First-principles data

According to the RPA on formation and cohesion (on r²SCAN's orbitals), Ir2Ge3 (R-3c, rhombohedral) has a cohesive energy in the random-phase approximation of 5.39 eV/atom and a ΔE_f^RPA of -0.18 eV/atom.
According to the RPA on formation and cohesion (on r²SCAN's orbitals), Co3Ga2 (P4/mmm, tetragonal) has a cohesive energy in the random-phase approximation of 3.80 eV/atom.